First-principles data

Formula	Case	Functional	Remark	Result
O₂* → 2 O* on Me-amd-precovered Rh(111) (2.5 Me-amd nm⁻²)	1.57 nm² cell, Me-amd: N,N'-dimethylacetamidinate	rev-vdW-DF2	this method missed its lab check on clean surfaces' barriers; any barrier to entering the layer is left out	energy of the transition state relative to the gas-phase reactant -1.93 eV
the reaction Ir(MeCp)(chd)* → Ir(MeCp)* + chd* on Ir(211) precovered with 5.5 H per nm²	1.82 nm² cell, chd: 1,3-cyclohexadiene	RPBE//rev-vdW-DF2	-	energy of the transition state relative to the gas-phase reactant 0.03 eV
surface reaction CH₃CH₂OH_ads → CH₃CH₂O_ads + H_ads on Mo(110) with 4.5 × 10¹⁴ cm⁻² of preadsorbed N(CH₃)₂	slab area 1.12 × 10⁻¹⁴ cm² per cell	r2SCAN+rVV10//rev-vdW-DF2	the same calculation in rev-vdW-DF2 missed its lab check on clean surfaces' barriers; the layer rearranges into a higher form than its reference, and a lower one may exist; any barrier to entering the layer is left out	energy of the transition state relative to the gas-phase reactant -0.14 eV
elementary step HCOOH(ad) → HCOO(ad) + H(ad) on acac-modified Ru(101̄5) (ligand density 1.8 nm⁻²)	1.69 nm² cell, acac: acetylacetonate	rev-vdW-DF2	this method missed its lab check on clean surfaces' barriers; the barrier may be far too high, as the path may not begin at the reactant's lowest pose; any barrier to entering the layer is left out	energy of the transition state relative to the gas-phase reactant -1.12 eV
Cu(dmap)2* to Cu(CH₃N(CH₃)CH₂CH(CH₂)O)(dmap)* + H* step on Al-terminated θ-CuAl₂(001) at a C₂H₅ precoverage of 5.5 per nm²	1.83 nm² cell, dmap: 1-dimethylamino-2-propoxide	rev-vdW-DF2	this method missed its lab check on clean surfaces' barriers; the surface itself rearranges; the layer rearranges into a higher form than its reference, and a lower one may exist	energy of the transition state relative to the gas-phase reactant 0.55 eV; energy of the transition state less that on the clean surface, both relative to the gas 3.54 eV
the reaction MoCl5* → MoCl4* + Cl* on Si-terminated Mo3Si(110) precovered with 17.7 Mo per nm²	1.35 nm² cell	optB88-vdW//rev-vdW-DF2	the same calculation in rev-vdW-DF2 missed its lab check on clean surfaces' barriers; a reactant or product has no intact minimum; further bonds break past the saddle	energy of the transition state relative to the gas-phase reactant -7.94 eV
reaction Ni(CH2CHCH2)(Cp)* → Ni(CH2CHCH)(Cp)* + H* on Ni-terminated δ-Ni2Si(100) (axes b < a < c) precovered with 2.9 N(CH3)2 per nm²	slab area 1.05 × 10⁻¹⁴ cm² per cell	r2SCAN+rVV10//rev-vdW-DF2	the same calculation in rev-vdW-DF2 missed its lab check on clean surfaces' barriers; the surface itself rearranges; the layer rearranges into a higher form than its reference, and a lower one may exist	energy of the transition state relative to the gas-phase reactant -0.87 eV
reaction SiH3N(CH3)2* → SiH2N(CH3)2* + H* on Si-terminated IrSi(011) (axes b < a < c) precovered with 3.8 N(CH3)2 per nm²	slab area 1.57 × 10⁻¹⁴ cm² per cell	rev-vdW-DF2	this method missed its lab check on clean surfaces' barriers; the layer rearranges into a higher form than its reference, and a lower one may exist; any barrier to entering the layer is left out	energy of the transition state relative to the gas-phase reactant -0.20 eV
reaction Ru(EtCp)2* → Ru(cyclo[C(CHCH3)CHCHCHCH])(EtCp)* + H* on Al-terminated RuAl(100) precovered with 1.2 (EtCp) per nm²	slab area 1.61 × 10⁻¹⁴ cm² per cell	RPBE//rev-vdW-DF2	the layer rearranges into a higher form than its reference, and a lower one may exist; the search may have missed a lower arrangement of the layer	energy of the transition state relative to the gas-phase reactant 2.80 eV; energy of the transition state less that on the clean surface, both relative to the gas 0.98 eV
the reaction Ni(acac)2* → Ni(CH3C(O)CHC(CH2)O)(acac)* + H* on Ni/Si-terminated NiSi(111) precovered with 3.9 I per nm²	1.54 nm² cell, acac: acetylacetonate	RPBE//rev-vdW-DF2	-	energy of the transition state relative to the gas-phase reactant 3.21 eV
Nb(CH₃)₃Cl₂* dissociation to Nb(CH₃)₂Cl₂* and CH₃* on the Si-terminated NbSi₂(101̄2) surface at a precoverage of 7.8 Cl nm⁻²	slab area 1.53 × 10⁻¹⁴ cm² per cell	RPBE//rev-vdW-DF2	the layer has a lower arrangement that the search missed; the surface itself rearranges; any barrier to entering the layer is left out; DFT didn't follow the whole path	energy of the transition state relative to the gas-phase reactant 1.65 eV
dissociation of adsorbed SiCl₃OH into adsorbed SiCl₃ and OH on the Si-terminated (112) surface of tetragonal WSi₂ carrying 12.9 O atoms per nm²	slab area 1.24 × 10⁻¹⁴ cm² per cell	rev-vdW-DF2	this method missed its lab check on clean surfaces' barriers; the surface itself rearranges; may include a further rebuilding of the surface; only an estimate, as no saddle converged	energy of the transition state relative to the gas-phase reactant 0.73 eV